First-principles data

HSE06 run on Ca1 O8 Zn7(11-20) surface (P3m1, trigonal), terminated by CaZn3O4 over O, from the bulk band edges finished: ionisation energy = 5.91 eV
HSE06 run on nickel tantalate(110) surface (P4_2/mnm, tetragonal), terminated by 2 O over O, from the bulk band edges finished: ionisation energy = 8.74 eV
r2SCAN run on Sr2Cu2CoO2Se2 (I4/mmm), (101) surface, ending in Se over Cu, from the bulk band edges finished: ionisation energy = 4.15 eV
HSE06 run on Al1 Sb3 Sr3(201) surface (Cmce, orthorhombic), terminated by Sr over Sb, Sr, Sb, Al, Sr, Sb and Sr, from the bulk band edges finished: ionisation energy = 3.73 eV